Simulation summary

crystal, space group, case, functional, remark, result
hexagonal AlB2, "P6/mmm, hexagonal", -, PBEsol, -, average DOS within approximately ±0.4 eV of the Fermi level 0.125 states/eV per atom
orthorhombic Sr2La2LiCuS2Te4, "Amm2, orthorhombic", periodic 1/1 multilayer, r2SCAN, -, mean nearest-neighbour (NN) distance of copper for a coordination number of 4 2.593 Å
orthorhombic Mg4La6GaSn, "Cmmm, orthorhombic", periodic 1/1 multilayer, SOGGA, doubtful: it includes the strain energy of another functional's geometry, formation energy per atom -0.30 eV/atom
orthorhombic Ti6WIr5, "Cmmm, orthorhombic", -, r2SCAN, -, formation energy per atom -0.83 eV/atom